DFT results

[r²SCAN+D3(BJ)-ATM] Hf3TiMo4N4 (I4mm): formation energy = -1.3 eV/atom
[r²SCAN] GaB4P4Sb (I-4): formation energy = -0.2 eV/atom
[LDA] SrAlGaS4 (I222): formation energy = -1.4 eV/atom
[HSE06] In3Te (Pnma) (remark: doubtful: it includes the strain energy of another functional's geometry): formation energy = -0.1 eV/atom